Computed values

Within r²SCAN on HSE06 geometries, the (B_Si–C_Si) defect complex in 4H-silicon carbide (space group #186) (4H polytype, charge 0, spin 1/2, on the quasi-cubic site of Si and the quasi-cubic site of Si, about C1 symmetry, nucleus: C with 1 C at 1.67 Å and 3 Si at 1.92 to 1.94 Å, 2.53 Å from the atom with the most spin) is found to have an atomic spin population (Voronoi partitioning) of 0.057 electrons.
The (C_O–Ti_Hf) defect complex in orthorhombic hafnia (HfO2) (space group #29) (charge -1, spin 1/2, on the O site with 3 Hf at a mean 2.10 Å, about C1 symmetry, nucleus: Ti with 1 C at 1.89 Å and 6 O at 2.07 to 2.38 Å, part of the defect, 1.89 Å from the atom with the most spin) was studied in HSE06 (remark: this charge is never the stable one; the electron may be partly the host's own), where its atomic spin population (Voronoi partitioning) equals 0.098 electrons, its l = 0 projected spin population in the atom's PAW sphere equals 0.001 electrons, its p-orbital spin population in the atom's PAW sphere equals 0.003 electrons and its d-projected spin magnetization within the atom's PAW sphere equals 0.089 electrons.